Computed values

| compound | symmetry | system | experiment | method | result |
|---|---|---|---|---|---|
| NbO5Ta | Pmn2_1, orthorhombic | - | - | PBE+D3, of the electrons alone, at long wavelengths | optical refractive index 2.262; birefringence δ 0.170 |
| Ti3Tc2C4 | R-3m | - | - | r2SCAN | volume 11 Å³/atom |
| D022 Ni3Ta | I4/mmm, tetragonal | - | - | r2SCAN | ΔHf -0.3 eV/atom |
| dihafnium silicide | I4/mcm, tetragonal | - | - | PBEsol | volume 18 Å³/atom |
| AuBaSb | P6_3/mmc, hexagonal | wavelength: 633, thickness: 10 | - | r2SCAN | optical reflectivity at a wavelength of 633 nm 51 %; quasi-static Q_LSPR (−ε1/ε2) at 633 nm 0.00; lightness L* 76; color coordinate a* -3; color coordinate b* 10; CIELAB chroma C*ab 11 |
| Ge3Pt4Zn5 | P-43m, cubic | - | - | r2SCAN | calculated band gap 0.0 eV |
| Rb2ZnTiSe4 | C2 | - | - | at 0 K, r²SCAN | largest component of the clamped Pockels tensor 2.81 pm/V; max. n³r^S 23.7 pm/V; maximum clamped EO figure of merit n³r/εr (εr in the field direction) 2.95 pm/V |
| ClF2Li3 | I4/mmm, tetragonal | - | - | r2SCAN | net spin moment 0.0 μB per atom |
| NaSe4Tl3 | P4/mcc, tetragonal | - | - | r²SCAN+rVV10 | volume 27 Å³/atom |
| AgSbS2 | C2 | - | AgSbS2 (phase not stated): band gap 1.72 eV | rev-vdW-DF2 | calculated band gap 0.5 eV |
| zirconium diarsenide | Pnma, orthorhombic | - | - | r²SCAN+rVV10, from the optical spectrum | Drude plasma energy ħω_p 1.88 eV |
| AgTeTl | Pnma, orthorhombic | - | - | r²SCAN, of the electrons alone, at long wavelengths | optical refractive index 3.839; birefringence δ 0.304 |